First-principles data

Formula, System, Method, Remark, Highest occupied state relative to that of the ferroelectric Pca2_1 phase (anion alignment) [eV], "CBO with respect to the polar Pca21 phase, aligned at the anions [eV]"
samarium-doped tetragonal HfO2 (space group P42/nmc) with Sm on 18.8% of its cation sites and compensating vacancies on 4.69% of its O sites, "cell and ions relaxed to zero stress, single Hf26Sm6O61 SQS cell", HSE06 on r²SCAN+rVV10 geometries, "not checked against measurements; the polar phase is strongly distorted; the tetragonal cell is distorted, and is tetragonal only on average; nearer to cubic than to tetragonal; 4f levels left out", 0.15, 0.41
Ge-doped monoclinic ZrO2 (P21/c) with 6.25% of cation sites doped and uncompensated O vacancies on 1.56% of O sites, "cell and ions relaxed to zero stress, single Zr30Ge2O63 SQS cell", HSE06 on r²SCAN+rVV10 geometries, not checked against measurements, 0.14, 0.00
tetragonal HfO2 (P42/nmc) whose cation sites are 3.12% Al and 3.12% Gd and whose O sites are 1.56% vacant for charge compensation, "cell and ions relaxed to zero stress, single Hf30AlGdO63 SQS cell", HSE06 on r²SCAN+rVV10 geometries, "not checked against measurements; the tetragonal cell is distorted, and is tetragonal only on average; 4f levels left out", -0.07, 0.64
"La,Ta co-doped antipolar orthorhombic Pbca Hf0.5Zr0.5O2 with 12.5% La and 12.5% Ta on the cation sites", "cell and ions relaxed to zero stress, single Hf12Zr12La4Ta4O64 SQS cell", HSE06 on r²SCAN+rVV10 geometries, not checked against measurements; the polar phase is strongly distorted, 0.18, -0.32
non-polar orthorhombic Hf0.5Zr0.5O2 (space group Pbcn) co-doped with 12.5 cat.% Al and 12.5 cat.% Nb, "cell and ions relaxed to zero stress, single Hf12Zr12Al4Nb4O64 SQS cell", HSE06 on r²SCAN+rVV10 geometries, not checked against measurements, -0.22, 0.01
antipolar Pbca-HfO2 with 9.38% of the host cations replaced by lead and 4.69% of the oxygen sites left vacant to compensate, "cell and ions relaxed to zero stress, single Hf29Pb3O61 SQS cell", HSE06 on r²SCAN+rVV10 geometries, not checked against measurements, 0.31, 0.08
tetragonal (P42/nmc) HfO2 with Y on 6.25% of the cation sites and Nb on 6.25% of the cation sites, "stress-free, one quasi-random Hf28Y2Nb2O64 cell", HSE06 on r²SCAN+rVV10 geometries, not checked against measurements, -0.08, 0.12
"Hf0.5Zr0.5O2, antipolar o-phase (Pbca), Y on 6.25% of cation sites, 1.56% of O sites vacant for charge compensation and another 3.12% of O sites vacant without compensation", "cell and ions relaxed to zero stress, single Hf15Zr15Y2O61 SQS cell", HSE06 on r²SCAN+rVV10 geometries, not checked against measurements, 0.26, -0.32
"monoclinic HfO2 (P21/c) containing W substituents at 12.5% of cation sites, with charge neutrality kept by cation vacancies at 6.25% of cation sites", "cell and ions relaxed to zero stress, single Hf26W4O64 SQS cell", HSE06 on r²SCAN+rVV10 geometries, not checked against measurements, -0.11, -0.26
antipolar orthorhombic (Pbca) Hf0.5Zr0.5O2 doped with 6.25 cat.% Te, "cell and ions relaxed to zero stress, single Hf15Zr15Te2O64 SQS cell", HSE06 on r²SCAN+rVV10 geometries, not checked against measurements, 0.02, -0.15
P42/nmc tetragonal Hf0.5Zr0.5O2 containing 3.12% lanthanum and 3.12% tantalum on the metal sites, "cell and ions relaxed to zero stress, single Hf15Zr15LaTaO64 SQS cell", HSE06 on r²SCAN+rVV10 geometries, not checked against measurements, -0.15, 0.12
monoclinic (P21/c) HfO2 with La on 12.5% of the cation sites and Nb on 12.5% of the cation sites, "stress-free, one quasi-random Hf24La4Nb4O64 cell", HSE06 on r²SCAN+rVV10 geometries, not checked against measurements, 0.09, -0.16
P21/c HfO2 with 12.5% of the cations replaced by Sc and 12.5% by Ta, "cell and ions relaxed to zero stress, single Hf24Sc4Ta4O64 SQS cell", HSE06 on r²SCAN+rVV10 geometries, not checked against measurements, 0.03, -0.21
tetragonal (P42/nmc) HfO2 with Ce on 9.38% of the cation sites, "stress-free, one quasi-random Hf29Ce3O64 cell", HSE06 on r²SCAN+rVV10 geometries, not checked against measurements, -0.19, -0.04
non-polar orthorhombic ZrO2 (space group Pbcn) co-doped with 6.25 cat.% In and 6.25 cat.% Ta, "cell and ions relaxed to zero stress, single Zr28In2Ta2O64 SQS cell", HSE06 on r²SCAN+rVV10 geometries, not checked against measurements, -0.29, 0.20
non-polar orthorhombic (Pbcn) Hf0.5Zr0.5O2 with W on 12.5% of the cation sites and charge-compensating vacancies on 6.25% of the cation sites, "cell and ions relaxed to zero stress, single Zr14Hf12W4O64 SQS cell", HSE06 on r²SCAN+rVV10 geometries, not checked against measurements; the polar phase is strongly distorted, -0.16, 0.05